Simulation summary

thermal ALD of HfSi on Si-terminated HfSi(210) (axes b < c < a) from HfCpCl3, then Si2Cl6, then H2 (doses: 10 Pa for 2 s then 100 Pa for 10 s then 100 Pa for 10 s, with 5 s purges) was studied in a mean-field microkinetic model on rev-vdW-DF2 (worse than guessing on published processes) (remark: this model missed its lab check; the model has no sink for the precursor's carbon, so any that stays limits growth; some by-products' volatility is assumed; no growth of HfSi, with solid HfC favoured; that may be false, as this functional puts deposition too far uphill), where its net GPC (Hf, 100 °C) equals 0.00 atoms/nm², its net GPC (Si, 100 °C) equals 0.0075 atoms/nm², its net GPC (Hf, 300 °C) equals 0.00 atoms/nm² and its net GPC (Si, 300 °C) equals 0.00 atoms/nm².